Simulation summary

GaSeBr [Pnma]
functional: r2SCAN+rVV10
remark: or more
largest principal effective mass of holes: 50 m0

SrHBr [P4/nmm, No. 129]
functional: rev-vdW-DF2
density ρ: 4.37 g cm⁻³
energy relative to the most stable decomposition products: -52 meV atom⁻¹
measured: density 4.24 g/cm³ (PbFCl type)

Zr$_{3}$I$_{2}$Br$_{4}$ [Cm, No. 8], temperature: 300, doping: 20
functional: r2SCAN's bands with HSE06's correction to the gap (with spin-orbit coupling)
calculated signed energy gap E$_{g}$ including SOC (negative for overlapping bands): 0.94 eV

Zn$_{2}$NCl [Pna2$_{1}$, No. 33]
functional: r2SCAN+rVV10 with independent particles and HSE06's gap, at long wavelengths
IPA birefringence Δn(0) in the static limit: 0.040
static refractive index in the independent-particle approximation: 2.05